Simulation summary

niobium adatom on molybdenum (100) by PBEsol → d_min(adatom–Mo) at the saddle point of the lowest-energy hopping path 2.31 Å, Δz from the clean surface's topmost atom, at the saddle point of the hop with the lowest activation energy 1.13 Å, Bader charge at the saddle point of the lowest-barrier hop 0.30 e, absolute Hirshfeld spin moment of the adatom at the saddle point of the easiest hop 0.00 Bohr magnetons